First-principles data

When *CH3C(C)O + *O → *CH2C(C)O + *OH on Ru(10-15) is calculated with RPBE//rev-vdW-DF2 (remark: not checked against measurements), the reaction energy with each species adsorbed separately is 0.03 eV.
We ran rev-vdW-DF2 on the dissociation of adsorbed CHCHCHCHCCH into adsorbed CHCCHCHCCH and H on Mo(111) (remark: not checked against measurements) and found that its reaction energy with each species adsorbed separately is -1.06 eV.
We ran r2SCAN+rVV10//rev-vdW-DF2 on the reaction Ti(N(CH3)2)3(NH3)(Cp)* → Ti(HN(CH3)2)(N(CH3)2)2(NH2)(Cp)* on N/Ti-terminated TiN(100) (remark: this method puts whole depositions too far uphill) and found that its reaction energy with each species adsorbed separately is 0.03 eV.
When the reaction O-H* + Ru(EtCp)(NC4H4) → O-Ru(EtCp)* + pyrrole (Ru(EtCp)(NC4H4) = (ethylcyclopentadienyl)(pyrrolyl)ruthenium) on a-Al2O3 slab with 7.2 surface OH per nm² (1.11 nm² cell) is calculated with rev-vdW-DF2//r2SCAN+rVV10 (remark: not checked against measurements; one patch of a glass that a learned potential made; the slab has a lower form), the energy of the adsorbed products relative to the separated reactants is -0.20 eV, the ΔE_rxn (separated reactants → separated products) is -0.21 eV and the desorption energy of the gaseous by-product is -0.01 eV.
We ran rev-vdW-DF2 on the surface reaction TaCl5(ads) + AlH3(ads) → AlH3Cl(ads) + TaCl4(ads) on Al-terminated Al3Ta(110) (remark: this method puts whole depositions too far uphill; the program warned about an electronic state) and found that its reaction energy with each species adsorbed separately is -0.92 eV.
We ran rev-vdW-DF2 on Mo(NH3)Br4* → Mo(NH2)Br4* + H* on the Mo/N-terminated β-Mo2N(001) surface (remark: this method puts whole depositions too far uphill) and found that its reaction energy with each species adsorbed separately is -0.26 eV.
When the reaction Ir(acac)(CO)* → Ir(acac)* + CO* on Ir(211) (acac: acetylacetonate) is calculated with rev-vdW-DF2 (remark: this method puts whole depositions too far uphill), the reaction energy with each species adsorbed separately is -0.35 eV.
When the decomposition of chemisorbed or physisorbed SiH3I to surface-bound SiH3 and I on Co/Si-terminated CoSi(100) is calculated with r2SCAN+rVV10//rev-vdW-DF2 (remark: not checked against measurements; the slab's lower magnetic state isn't used), the reaction energy with each species adsorbed separately is -0.18 eV.
When the reaction Si(nPr)(OMe)3 → Si(nPr)(OMe)2* + OMe* (Si(nPr)(OMe)3 = trimethoxy(propyl)silane) on OH-terminated a-WO3 (4.1 OH/nm²) as a model for tungsten native oxide (1.46 nm² cell) is calculated with r2SCAN+rVV10 (remark: not checked against measurements; one patch of a glass that a learned potential made), the energy of the adsorbed products relative to the separated reactants is -1.35 eV.
When cleavage of fluorine from surface-bound SiFI, with SiI and F both staying adsorbed, on NiSi2(111) terminated by silicon is calculated with r2SCAN+rVV10//rev-vdW-DF2 (remark: not checked against measurements), the reaction energy with each species adsorbed separately is -0.41 eV.
When the reaction CH3CHCH* → CH3CCH* + H* on Si-terminated tetragonal MoSi2(112) is calculated with r2SCAN+rVV10//rev-vdW-DF2 (remark: not checked against measurements), the reaction energy with each species adsorbed separately is -0.06 eV.
We ran rev-vdW-DF2 on the dissociation of adsorbed CH2NH2 into adsorbed CHNH2 and H on Co(0001) (remark: not checked against measurements) and found that its reaction energy with each species adsorbed separately is -0.04 eV.